At the DFT (PBEsol) level, double perovskite Ba₂ZnMoO₆ (remark: doubtful) shows a polycrystalline transverse sound velocity of 3.064 km s⁻¹ and a Debye temperature derived from elastic moduli of 432.4 K. At the DFT (PBEsol) level, RuCo₅ (space group No. 189) shows a polycrystalline transverse sound velocity of 3.564 km s⁻¹ and a Debye temperature derived from elastic moduli of 535.0 K. At the DFT (PBEsol) level, BaLi₂GeS₄ (space group No. 121) shows a polycrystalline transverse sound velocity of 2.581 km s⁻¹ and a Debye temperature derived from elastic moduli of 306.6 K. At the PET-OMat-S (machine-learned potential) level, Ag₂CdSnSTe₃ (space group No. 9) shows a polycrystalline transverse sound velocity of 1.512 km s⁻¹ and a Debye temperature derived from elastic moduli of 159.1 K. According to PET-OMat-S (machine-learned potential), La₄BiAs₂Te (space group No. 74) has a polycrystalline transverse sound velocity of 2.142 km s⁻¹ and a Debye temperature derived from elastic moduli of 222.3 K. At the Stillinger-Weber (force field) level, ordered HgS₀.₂₅Se₀.₅Te₀.₂₅ (space group No. 121) shows a polycrystalline transverse sound velocity of 1.506 km s⁻¹ and a Debye temperature derived from elastic moduli of 164.7 K. At the DFT (PBEsol) level, Mn₄PtPd₂Ni₃ (space group No. 99) shows a polycrystalline transverse sound velocity of 2.223 km s⁻¹ and a Debye temperature derived from elastic moduli of 317.8 K. At the PET-OMAD-S (machine-learned potential) level, Ag2CdSiSeTe3 (space group Aem2) (Cm order with 42% unlike pairs) shows a polycrystalline transverse sound velocity of 1.582 km s⁻¹ and a Debye temperature derived from elastic moduli of 172.2 K. At the PET-OMAD-S (machine-learned potential) level, PbCd₂SnSe₄ (space group No. 5) shows a polycrystalline transverse sound velocity of 1.776 km s⁻¹ and a Debye temperature derived from elastic moduli of 203.3 K. At the DFT (PBEsol) level, VMnPd₆ (space group No. 123) shows a polycrystalline transverse sound velocity of 2.822 km s⁻¹ and a Debye temperature derived from elastic moduli of 388.5 K. At the DFT (PBEsol) level, ScCr2B6 (space group P6/mmm) shows a polycrystalline transverse sound velocity of 6.553 km s⁻¹ and a Debye temperature derived from elastic moduli of 1069 K. According to DFT (r2SCAN), Rh₇Ni₂ (space group No. 162) has a polycrystalline transverse sound velocity of 3.386 km s⁻¹ and a Debye temperature derived from elastic moduli of 474.8 K. At the hybrid DFT (HSE06) level, PtPd₃ (space group No. 65) shows a polycrystalline transverse sound velocity of 1.686 km s⁻¹ and a Debye temperature derived from elastic moduli of 231.1 K. At the MACE-MPA-0 (machine-learned potential) level, Zr3NbMg2C2 (space group P-3m1) (P3m1 order with 0% unlike pairs) shows a polycrystalline transverse sound velocity of 2.202 km s⁻¹ and a Debye temperature derived from elastic moduli of 280.6 K. At the DFT (r2SCAN) level, CsTlCu₂Br₄ (space group No. 23) shows a polycrystalline transverse sound velocity of 0.859 km s⁻¹ and a Debye temperature derived from elastic moduli of 88.00 K. At the PET-OMat-S (machine-learned potential) level, LiAgHgSnS₃Te (space group No. 9) shows a polycrystalline transverse sound velocity of 1.531 km s⁻¹ and a Debye temperature derived from elastic moduli of 170.8 K. According to MACE-MPA-0 (machine-learned potential), Ba₂OHI (space group No. 2) (P1̄-ordered, unlike-pair fraction 57%) has a polycrystalline transverse sound velocity of 1.546 km s⁻¹ and a Debye temperature derived from elastic moduli of 164.0 K. According to GAM, Li₂UO₄ (space group No. 65) has a polycrystalline transverse sound velocity of 1.680 km s⁻¹ and a Debye temperature derived from elastic moduli of 234.7 K. According to DFT (PBEsol), CsAuZnSe2 (space group Cmme) has a polycrystalline transverse sound velocity of 1.215 km s⁻¹ and a Debye temperature derived from elastic moduli of 133.3 K. According to MACE-MPA-0 (machine-learned potential), NbMoCu2Al4 (space group C222) has a polycrystalline transverse sound velocity of 3.010 km s⁻¹ and a Debye temperature derived from elastic moduli of 409.6 K. At the DFT (r2SCAN) level, Co₈Pt (space group No. 139) shows a polycrystalline transverse sound velocity of 3.074 km s⁻¹ and a Debye temperature derived from elastic moduli of 452.9 K. At the DFT (PBEsol) level, WRh₃ (space group No. 139) shows a polycrystalline transverse sound velocity of 3.420 km s⁻¹ and a Debye temperature derived from elastic moduli of 471.2 K. According to PET-OMat-S (machine-learned potential), Ti₃TaAl₂N₂ (space group No. 164) (P3̄m1-ordered, unlike-pair fraction 17%) has a polycrystalline transverse sound velocity of 4.145 km s⁻¹ and a Debye temperature derived from elastic moduli of 573.7 K. According to PET-OMat-S (machine-learned potential), MnCo₂Al (space group No. 131) has a polycrystalline transverse sound velocity of 3.642 km s⁻¹ and a Debye temperature derived from elastic moduli of 535.0 K. According to hybrid DFT (HSE06), MnNiSb₂ (space group No. 164) (remark: not the ground state) has a polycrystalline transverse sound velocity of 2.217 km s⁻¹ and a Debye temperature derived from elastic moduli of 270.0 K. At the PET-OMat-S (machine-learned potential) level, ordered LaFeSi₀.₅Ge₁.₅ (space group No. 8) shows a polycrystalline transverse sound velocity of 2.703 km s⁻¹ and a Debye temperature derived from elastic moduli of 334.1 K. At the hybrid DFT (HSE06) level, KTaO₃ (space group No. 148) shows a polycrystalline transverse sound velocity of 2.500 km s⁻¹ and a Debye temperature derived from elastic moduli of 334.5 K. As measured, KTaO3 (cubic perovskite, Pm-3m) has a Debye temperature of 594 K (from elastic constants). At the optPBE-vdW level, cubic PdSe₂ shows a polycrystalline transverse sound velocity of 1.571 km s⁻¹ and a Debye temperature derived from elastic moduli of 192.0 K. At the DFT (PBEsol) level, Co₃In₂ (space group No. 164) shows a polycrystalline transverse sound velocity of 1.921 km s⁻¹ and a Debye temperature derived from elastic moduli of 260.5 K. At the SevenNet-0 (machine-learned potential) level, Cs2BaCdAs2 (space group C2) shows a polycrystalline transverse sound velocity of 1.226 km s⁻¹ and a Debye temperature derived from elastic moduli of 118.5 K. At the DFT (r2SCAN) level, KTlCdSnSe4 (space group I222) shows a polycrystalline transverse sound velocity of 1.553 km s⁻¹ and a Debye temperature derived from elastic moduli of 167.9 K. According to DFT (PBEsol), TaMnNiRh (space group No. 119) (same cell size and shape as TaMnIrRh) has a polycrystalline transverse sound velocity of 2.408 km s⁻¹ and a Debye temperature derived from elastic moduli of 330.8 K.